Simulation summary

We ran DFT-PBE on a (0001) slab of Sc3Cd intermetallic in No. 194 (7.8 Å film) and found that its D(E) averaged from about 0.2 eV below to about 0.2 eV above EF is 2.048 states/eV per atom. When Ti4NbN5 in Immm is calculated with PW91, the D(E) averaged from about 0.2 eV below to about 0.2 eV above EF is 0.452 states/eV per atom. When a (100) slab of tantalum tungsten carbide Ta4WC5 in No. 87 (3.5 Å film) is calculated with DFT-PBE (remark: doubtful), the D(E) averaged from about 0.2 eV below to about 0.2 eV above EF is 0.334 states/eV per atom. We ran DFT-PBE on a (010)-oriented film of ordered W0.5Mo0.5Si2 (about 8 Å thick ({001} on the underlying tetragonal axes), with Ge for the outermost Si) (remark: doubtful) and found that its D(E) averaged from about 0.2 eV below to about 0.2 eV above EF is 0.582 states/eV per atom. We ran DFT (LDA) on a (100)-oriented film of iridium platinum silicide IrPtSi2 (about 7 Å thick (on the ordered crystal's own axes), with Ru for the outermost Ir) and found that its D(E) averaged from about 0.2 eV below to about 0.2 eV above EF is 0.523 states/eV per atom. When ordered Hf0.5Ti0.5Si in No. 31 is calculated with DFT-PBE, the D(E) averaged from about 0.2 eV below to about 0.2 eV above EF is 0.270 states/eV per atom. When the tantalum nickel silicide TaNiSi in No. 216 is calculated with DFT-PBEsol, the D(E) averaged from about 0.2 eV below to about 0.2 eV above EF is 0.714 states/eV per atom and the average band velocity magnitude at EF is 3.892 10⁵ m/s. We ran DFT (r2SCAN) on a (001) slab of aluminium (Al) (10.0 Å film) and found that its D(E) averaged from about 0.2 eV below to about 0.2 eV above EF is 0.443 states/eV per atom.